{"compound": "vacuum-separated ZrO2 (111) slab containing 5 cation planes and constructed from the non-centrosymmetric orthorhombic structure (space group Pca2_1)", "system": "polar axis along c, 1 H2O adsorbed on each surface and 1 H⁺ transferred from the positive to the negative surface per 46 Å² cell", "method": "r2SCAN+rVV10", "remark": "not checked against measurements; sensitive to the arrangement of H; the k-mesh can miss a band edge", "electron affinity (from the bulk band edge, polarization's positive face) [eV]": 2.47, "electron affinity (from the bulk band edge, polarization's negative face) [eV]": 2.44}
{"compound": "free-standing (01-11) film of 6 cation layers cut from hexagonal (P-3m1) La2O3", "system": "hkl for a 3.9 × 3.9 × 6.1 Å cell, 2×1 in-plane cell, +5 H2O per face per 55 Å²", "method": "r2SCAN+rVV10", "remark": "not checked against measurements; sensitive to the arrangement of H; the k-mesh can miss a band edge", "electron affinity (from the bulk band edge, mean of both faces) [eV]": 1.63}
{"compound": "a free-standing (001) film of 4 cation layers cut from monoclinic (P21/c) HfO2", "system": "bare", "method": "one-shot HSE06 on r2SCAN+rVV10 orbitals and geometries", "remark": "not checked against measurements; the k-mesh can miss a band edge", "electron affinity (from the bulk band edge, mean of both faces) [eV]": 2.79}
{"compound": "vacuum-separated Hf0.5Zr0.5O2 (011) slab containing 8 cation planes and constructed from the non-centrosymmetric orthorhombic structure (space group Pca2_1)", "system": "polar axis [001], Hf planes alternating with Zr planes, adsorbed F⁻ (positive face) and F on O sites (negative face), each at a coverage of 1 per 37 Å²", "method": "one-shot HSE06 on r2SCAN+rVV10 orbitals and geometries", "remark": "not checked against measurements; the k-mesh can miss a band edge", "electron affinity (from the bulk band edge, polarization's positive face) [eV]": 3.58, "electron affinity (from the bulk band edge, polarization's negative face) [eV]": 1.55}
{"compound": "freestanding (110)-oriented rutile SnO2 (P42/mnm) film 4 cation layers thick", "system": "2×1 cell, with 2 × (O replaced by 2 F) on each face per 43 Å² cell", "method": "r2SCAN+rVV10", "remark": "not checked against measurements; the k-mesh can miss a band edge", "electron affinity (from the bulk band edge, mean of both faces) [eV]": 8.10}
{"compound": "substrate-free alpha-Ga2O3 film (R-3c corundum) with (01-12) orientation and 10 layers of cations", "system": "indices defined for lattice constants 5.0, 5.0, 13.4 Å, nothing adsorbed", "method": "r2SCAN+rVV10", "remark": "not checked against measurements; the k-mesh can miss a band edge", "electron affinity (from the bulk band edge, mean of both faces) [eV]": 3.83}
{"compound": "freestanding (001)-oriented rutile TiO2 (P42/mnm) film 10 cation layers thick", "system": "2 adsorbed H2O per face in a 2×2 cell (84 Å²)", "method": "one-shot HSE06 on r2SCAN+rVV10 orbitals and geometries", "remark": "not checked against measurements; sensitive to the arrangement of H; one-shot gaps come out too wide in this compound; the k-mesh can miss a band edge", "electron affinity (mean of both faces) [eV]": 3.77, "computed band gap (counting any surface states) [eV]": 4.15}
{"compound": "freestanding (100)-oriented rutile GeO2 (P42/mnm) film 4 cation layers thick", "system": "pristine surface", "method": "one-shot HSE06 on r2SCAN+rVV10 orbitals and geometries", "remark": "not checked against measurements; the k-mesh can miss a band edge", "electron affinity (from the bulk band edge, mean of both faces) [eV]": 5.80}
{"compound": "substrate-free film with 6 layers of cations cut parallel to (100) from a theta-phase Al2O3 crystal (C2/m)", "system": "+2% biaxially strained bare slab, indexed to a 11.8 × 2.9 × 5.6 Å cell", "method": "one-shot HSE06 on r2SCAN+rVV10 orbitals and geometries", "remark": "not checked against measurements; the k-mesh can miss a band edge", "electron affinity (from the bulk band edge, mean of both faces) [eV]": 1.47}
{"compound": "a free-standing (100) film of 8 cation layers cut from rock salt (Fm-3m) MgO", "system": "2×2 cell, with 5 H2O taken up on each face per 35 Å² cell", "method": "r2SCAN+rVV10", "remark": "not checked against measurements; some molecules are loosely bound and turn easily; sensitive to the arrangement of H; the k-mesh can miss a band edge", "electron affinity (from the bulk band edge, mean of both faces) [eV]": -1.17}